Computed values

transition-state theory on r2SCAN+rVV10 predicts that the reaction HfCp(OMe)3 → C8H13HfO3* + H* (by C-H scission; HfCp(OMe)3 = (cyclopentadienyl)trimethoxohafnium) at a full inhibitor layer of butanethiol (bound by BuSH → C4H9* + S* + ½ H2; 2.7 per nm²), less one molecule per cell, on clean (110) surface of tungsten (1.48 nm² cell, gas at 10 Pa) (remark: not checked against measurements; with estimated vibrations) has a log10 of the prefactor of the reaction from the adsorbed state in s⁻¹ at 250 °C of 7.1, a log10 of the forward rate constant from the adsorbed state (s⁻¹) at 250 °C of 10.5, a log k_b (base 10, backward reaction, s⁻¹) at 250 °C of -1.0 and a log10 of the reactive sticking probability at 250 °C of 0.0. r²SCAN predicts that an In atom (bonded to 6 O at 2.09 to 2.35 Å) in InGaZnO4 (amorphous) (defect-free, quenched sample 8) (remark: such values missed their lab check, which had only other elements; a learned potential made the glass) has a ¹¹⁵In quadrupolar coupling constant C_Q of 139 MHz and an EFG tensor asymmetry of 0.45. HSE06-D3//r2SCAN+rVV10 predicts that AlMe2Cl adsorbed on aminated monoclinic HfO2(001), with 3.8 bridging NH2 and 3.8 bridging OH per nm² (coverage 0.95 per nm², intact) (remark: not checked against measurements; counts from the monomer, though the vapour can be largely dimers; the surface is metastable, as it has a lower form) has an adsorption energy (negative if bound) of -2.25 eV. ωB97M-V//ωB97X-D3(BJ) gives polar dissociation of Al2Cl6(g) to AlCl3⁺ + AlCl3⁻ by electron collision (remark: not checked against measurements) a thermochemical threshold at 0 K of 11.49 eV. optB88-vdW//rev-vdW-DF2 predicts that the acetylacetonate species MoO(acac) adsorbed on the (321) face of molybdenum (acac: acetylacetonate) (remark: the same calculation in rev-vdW-DF2 missed its lab check) has a formation energy referenced to solid Mo and gas-phase CH4, H2O and H2 of 0.06 eV. r2SCAN ΔSCF on r2SCAN+rVV10 geometries predicts that a Hf atom (bonded to 4 Cl, and to 2 As and Ga of the surface) of intact adsorbed HfCl4 on bare GaAs(110) (coverage 0.74 per nm²) (remark: its lab check passed, but had no case like this; its calibration, in a metal, may not carry over; less sure, as electrons probably drifted into a level that the hole pulls down; less sure for a transition metal in a compound) has a Hf 4f7/2 binding energy (referenced to the vacuum level of the adsorbate-free surface, calibrated to one measured line) of 22.17 eV. RPBE//rev-vdW-DF2 gives Al(CH3CH(CH2)CH3)2 on Al-terminated Al3Ti(110) (remark: the same calculation in rev-vdW-DF2 missed its lab check; some starts fell apart, so it may be short-lived) a formation energy relative to Al(s), CH4(g) and H2(g) of 6.22 eV. HSE06 on r2SCAN geometries gives a Zn atom (bonded to 5 O; 2.73 Å from the defect) at an O vacancy holding one H (charge -1; as H on metal; the missing O was bonded to 1 In and 3 Ga; nearest metals Ga at 1.8 Å, Ga at 2.2 Å, In at 2.2 Å, Ga at 2.4 Å and Ga at 3.0 Å) in a-In–Ga–Zn–O with cation ratio In:Ga:Zn = 1:3:2 (remark: such values missed their lab check; a learned potential made the glass; metals trap two of the electrons, and in HSE06 such forms are almost never as stable as charge +1; includes a lasting rearrangement of the glass) a ⁶⁷Zn quadrupole coupling C_Q (eQV_zz/h) of -20.9 MHz.